When Pb3STeSe (space group C2/m, No. 12) is calculated with PBEsol, the shear modulus (Hill average) is 28.24 GPa, the Young's modulus (Hill average) is 71.61 GPa, the highest zone-centre vibration of the computed cell is 187.3 cm⁻¹, the energy of mixing from Pb3STe2 and Pb3SSe2 in the P-3m1 structure is 13.10 meV/atom, the Poisson's ratio (Hill average) is 0.268 and the longitudinal speed of sound in a polycrystal is 3.296 km/s.
When the (10-10) facet of CrIr2Pd (space group R-3m, No. 166) (7.7 Å slab) is calculated with HSE06, the calculated band gap is 0.00 eV.
We ran mBEEF on BaSr2Pb2Nb4O15 (space group P3m1, No. 156) (remark: doubtful: it includes the strain energy of another functional's geometry) and found that its energy of mixing from Ba3Pb2Nb4O15 and Sr3Pb2Nb4O15 in the P3m1 structure is -4.313 meV/atom.
When CrIr3 (space group P63/mmc, No. 194) is calculated with PBEsol+SOC, the calculated band gap is 0.00 eV.
We ran HSE06 on SrAgO2 (space group C2/m) (remark: doubtful) and found that its mean electron mass is 0.58 electron masses.
We ran HSE06 on the (100) facet of EuOBr (space group P4/nmm, No. 129) (9.9 Å slab) (remark: doubtful) and found that its electron affinity is 4.30 eV.
When a two-dimensional crystal of delta-GaSe (space group P63mc, No. 186) (thickness of 3 layers) is calculated with PBEsol+D3(BJ), the cleavage energy is 0.48 J/m².
When α-MoB2 (space group P6/mmm) is calculated with HSEsol, the density of states within about 0.4 eV of the Fermi level is 0.388 states/eV per atom.